Computed values

crystal & space group & system & theory & remark & result & measured \\
\hline
BO$_6$Sb$_3$(011) surface & P2$_1$ & - & r²SCAN+rVV10 & - & E$_{surf}$ 0.25 J/m^2 & - \\
Nb$_3$O$_8$Sc & P$\bar{4}$m2 & - & DFT-r2SCAN & - & bulk modulus B$_0$ 180 GPa & - \\
AlGa$_4$KP$_6$Sn & P3m1 & temperature: 300 & Boltzmann equation in PET-MAD, on a structure that the potential relaxed and DFT didn't & - & average phonon thermal conductivity at 300 K from Boltzmann transport with an ML potential 13.48 W/m·K; MLIP-BTE lattice thermal conductivity κ$_L$ in the best-conducting direction at 300 K 18.33 W/m·K; min. principal κ$_L$ (300 K, BTE, MLIP) 3.77 W/m·K; κ$_L$ anisotropy (max/min) at 300 K from the phonon BTE with an ML potential 4.86; average isotopically pure lattice thermal conductivity at 300 K (BTE, machine-learning potential) 14.22 W/m·K; mean relative phonon linewidth at 300 K (BTE, machine-learning potential) 0.63 % & - \\
PbPdTi & F$\bar{4}$3m & temperature: 300, grain: 50 & DFT-r2SCAN & - & κ$_{ph}$ ∥ c (300 K, BTE, r2SCAN) 9.12 W/m·K & - \\
BiPtSc & F$\bar{4}$3m & - & DFT-r2SCAN & - & bulk modulus B$_0$ 110 GPa & - \\
α-ThSi2-type LaSi$_2$ & - & - & DFT-r2SCAN & - & relative spread of the superconducting gap over the Fermi surface (r2SCAN, with any SOC correction) 22 %; r2SCAN London penetration depth λ$_L$ in the clean limit, including any SOC correction 49 nm; ξ$_0$ (clean limit, r2SCAN + any SOC correction) 323 nm; λ × mean-squared phonon energy from r2SCAN (SOC correction included, if any) 367 meV²; logarithmic average phonon frequency ω$_{log}$ in r2SCAN, including any spin-orbit correction 19.9 meV & - \\
BeGa$_2$O$_4$ & R$\bar{3}$ & - & DFT-r2SCAN & - & orientationally averaged coefficient of linear thermal expansion α$_L$ at 300 K from fully quasiharmonic r²SCAN calculations 1.5 ×10⁻⁶ K⁻¹; absolute ratio of negative- to positive-Grüneisen mode contributions to thermal expansion at 300 K, calculated with r²SCAN 48 % & - \\
In$_2$S$_4$Sc & Imma & spin-orbit: if heavy & DFT-r2SCAN & - & logarithmic average phonon frequency ω$_{log}$ in r2SCAN, including any spin-orbit correction 11.5 meV; r2SCAN London penetration depth λ$_L$ in the clean limit, including any SOC correction 100 nm; ξ$_0$ (clean limit, r2SCAN + any SOC correction) 24 nm; relative spread of the superconducting gap over the Fermi surface (r2SCAN, with any SOC correction) 61 %; λ × mean-squared phonon energy from r2SCAN (SOC correction included, if any) 330 meV² & - \\
O$_5$PtY$_2$(101) surface & C2/m & - & DFT-PBEsol & - & vacuum work function 4.22 eV & - \\
AcAl$_2$N$_3$ & Cmc2$_1$ & - & DFT-r2SCAN & without LO-TO splitting & ω$_{max}$(Γ) 780 cm-1 & - \\
Ag$_4$NiO$_6$Pb & P312 & - & r²SCAN+U & - & shear modulus G 27 GPa; modulus of elasticity 77 GPa & - \\
Mg2OsH6 & Fm-3m & - & DFT-r2SCAN & - & shear modulus G 59 GPa; modulus of elasticity 143 GPa & - \\
O$_4$SiTe & P2$_1$/m & - & r²SCAN+D4 & - & low-frequency dielectric constant 11.1 & - \\
BeS$_4$SiTl$_2$ & C2 & - & r²SCAN with independent particles and HSE06's gap, at 589 nm & - & birefringence at 589 nm (if below the direct band gap) 0.087; refractive index at 589 nm (for photon energies below the direct gap) 2.52 & - \\
Ag3CdIn4 & R-3m & - & r²SCAN+rVV10 & - & total magnetic moment per atom 0.00 μB per atom & - \\
PdZnAs & F-43m & - & DFT-r2SCAN & - & electron-phonon resistivity at 300 K 44.1 μΩ-cm & - \\
Tb2OBr3 & C2/m & - & r²SCAN+rVV10 & - & volume 25.2 Å³ per atom & - \\
GaGeInNi$_3$ & P$\bar{6}$m2 & - & DFT-r2SCAN & - & shear modulus G 67 GPa; modulus of elasticity 174 GPa & - \\
B$_4$MgN$_2$Sc$_3$ & R$\bar{3}$m & - & DFT-r2SCAN & - & shear modulus G 148 GPa; modulus of elasticity 351 GPa & - \\
O$_2$SnZn & Pca2$_1$ & wavelength: 589 & DFT-HSE06 & - & refractive index n at 589 nm from the HSE06 band structure 2.20; HSE06 birefringence at 589 nm 0.006 & - \\
ordered CaHf$_{0.5}$Zr$_{0.5}$S$_3$ & P2$_1$/c & - & DFT-r2SCAN & - & high-frequency dielectric constant ε$_∞$ 7.84; lowest optic-mode frequency ω$_{opt}$,min 38 cm-1; max. Gamma-point phonon frequency (incl. LO/TO splitting) 410 cm-1 & - \\
CaPr$_2$YZn$_2$ & P4mm & - & DFT-r2SCAN & - & shear modulus G 20 GPa; modulus of elasticity 51 GPa & - \\
hP12-WB2 & P63/mmc & - & DFT-r2SCAN & - & density 12.45 g/cm3; energy relative to competing phases 34 meV/atom; atomisation energy per atom 7.12 eV/atom; DOS at the Fermi level 0.25 per eV per atom & WB2 (hexagonal): density = 12.75 g/cm³ \\
O$_6$SiTa$_3$ & R$\bar{3}$m & - & DFT-r2SCAN & - & bulk modulus B$_0$ 164 GPa & - \\